DFT results

formula	space group	case	method	remark	result
F_O defect in a-In-Ga-O (In/Ga = 3/1)	-	oxygen position formerly bound to gallium (1.95 Å) and indium (2.14, 2.26, 2.45 Å), electron chemical potential at the CBM, atomic references ½F<sub>2</sub> and ½O<sub>2</sub>	DD-PBE0	a learned potential made the glass; not checked against measurements; one site in one model; includes a lasting rearrangement of the glass	defect formation energy, q = +1 -0.95 eV
amorphous InGaZnO_x (In/Ga/Zn molar ratio 2/1/2)	-	O atom (bonded to 2 Ga and 1 Zn; 3.21 Å from the defect) at an O vacancy holding one H (charge -1; as H on metal; the missing O was bonded to 1 In, 1 Ga and 1 Zn; nearest metals Ga at 1.5 Å, Zn at 1.9 Å, In at 2.0 Å, Zn at 3.4 Å and Zn at 3.7 Å)	LAK on r2SCAN geometries	such values missed their lab check; a learned potential made the glass; it may ionize in a larger cell; metals trap two of the electrons, and in HSE06 such forms are almost never as stable as charge +1; the sign means little, as η is near 1	C_Q(¹⁷O) -4.05 MHz
MgAl<sub>2</sub>O<sub>4</sub> spinel	-	interstitial Fe atom (Fe<sub>i</sub>)	DFT-r2SCAN	this charge state isn't settled	Bader charge of the Fe atom in charge state +4 1.78 e
first transition state in the aqueous oxidation of the Ge-Si bond of Ge(OH)3-SiH3 (a cluster model of SiGe) by H2O2 with F⁻	-	3 further explicit waters, etchant at 1 mol/L, its parts already together, multistep oxidation; at this point: Si-F forms	ωB97M-V/SMD//B3LYP-D4	-	Wiberg bond index (WBI) for the Ge-Si bond to the departing group 0.90; intrinsic atomic orbital (IAO) charge on the Ge center 1.28 e; intrinsic atomic orbital (IAO) charge of the departing silicon 0.53 e
zinc-blende ZnSe	-	substitutional Cr impurity at the Zn site (CrZn), net magnetization 4 μB (q = 0), 5 μB (q = -1)	DD-r2SCAN	such values missed their lab check	emission linewidth at 0 K for electron capture by the 0 charge state 0.15 eV
Y-doped, O-deficient tetragonal ZrO<sub>2</sub> (P42/nmc) with Y on 12.5% of cation sites and compensating vacancies on 3.12% of O sites	-	in-plane lattice fixed to the polar phase's (001) plane at 0% biaxial strain, most stable orientation of this phase, one Zr<sub>28</sub>Y<sub>4</sub>O<sub>62</sub> special quasirandom structure	HSE06 on r2SCAN+rVV10 geometries	not checked against measurements; a more distorted form of the stress-free polar phase is lower; the tetragonal cell is distorted, and is tetragonal only on average	HOMO energy relative to the polar Pca2_1 film, anion-aligned -0.02 eV; CBM position referenced to the CBM of the polar Pca21 film, using anion alignment 0.52 eV
C	Fd-3m	Ge on C's site next to interstitial H, net spin 1 μB at charge 0 and 0 μB at charge -1, in a metastable form at charge 0	DFT-HSE06	the pair isn't bound at some charges; such barriers missed their lab check, and real ones can be far lower	electron capture barrier E<sub>b</sub> (classical, CCD, initial charge state q = 0) 1.79 eV
wurtzite AlN	-	complex formed by a substitutional Y impurity at the Al site and a substitutional Zn impurity at the Al site (YAl–ZnAl), most stable geometry for each charge state	DFT-r2SCAN	its two charges lie on unlike sites or axes; one charge would lose its carrier to a band; not checked against measurements	(+/0) CTL above the VBM -0.07 eV; pressure coefficient of the energy separation from the VBM up to the (+1/0) level -1 meV/GPa; ∂(E<sub>CBM</sub> − ε(+1/0))/∂P 43 meV/GPa
reaction SiH2I2* → SiHI2* + H* on Si-terminated IrSi(011) (axes b < a < c) precovered with 4.4 PF3 per nm²	-	surface cell area 1.57 nm²	rev-vdW-DF2	this method missed its lab check on clean surfaces' barriers; an adsorbed state may be short-lived; the barrier may be too low, as DFT didn't follow the whole path	transition-state energy relative to the separately adsorbed products 1.39 eV
diamond-cubic Ge	Fd-3m, no. 227	complex formed by a substitutional N impurity and a substitutional Si impurity (NGe–SiGe), most stable geometry for each charge state	DFT-HSE06	-	relaxation volume in charge state 0 -23.0 Å^3; lowest (most negative or least positive) strain derivative of the formation energy among defect orientations, (001) biaxial tension, q = 0 122 meV/%; maximum dE_f/dε over defect orientations for biaxial tensile strain in the (001) plane, charge state 0 142 meV/%; strain derivative of the defect formation energy for uniaxial stress along [110] (tensile strain positive), charge state 0, minimum over defect orientations 6 meV/%; highest slope of formation energy vs. tensile strain among defect orientations, uniaxial stress along [110], charge 0 122 meV/%
surface reaction N<sub>2</sub>H<sub>4</sub>* → NH<sub>2</sub>NH* + H* on the (0001) face of ruthenium at an initial methylcyclopentadienyl (MeCp) coverage of 1.9 nm⁻²	-	surface cell area 1.59 nm²	harmonic transition-state theory on rev-vdW-DF2	this method missed its lab check on clean surfaces' barriers	decadic logarithm of the forward rate coefficient in s⁻¹ at 200 °C 8.0; decadic logarithm of the forward rate coefficient in s⁻¹ at 300 °C 8.8; decadic logarithm of the forward rate coefficient in s⁻¹ at 400 °C 9.4; log10 of the reverse rate coefficient in s⁻¹ per surface site at 300 °C, for unit coverages of the reacting species 0.3
amorphous-phase CaMgSi<sub>2</sub>O<sub>6</sub>	-	reaction Mg-O + NH3 → Mg-NH2 + H-O of one molecule with one Mg-O bond, at one 2.1 Å bond picked for a low transition state, with the attacked Mg bonded to 5 O, and the leaving O to 1 Si, 2 Mg and 1 Ca at angles of 94°, 96° and 163° to the bond, with the molecule beside it, before it reacts	r2SCAN+rVV10	a learned potential made the glass; other bonds change too	QTAIM charge of the attacked Mg center 1.68 e; partial charge (Bader) on the leaving O -1.60 e; Bader charge q of the N from the incoming molecule -1.36 e; Bader charge of the transferred hydrogen 0.52 e